Crystal, System, Theory, Remark, "Strongest-binding-site segregation energy, relative to the most stable site in bulk Ru (negative if bound) [eV]"
B solute at the (11-22)[1-100] STGB in hcp Ru, segregant areal density 1.06 nm^-2, DFT (PBEsol), the same calculation in r2SCAN missed its lab check, -1.62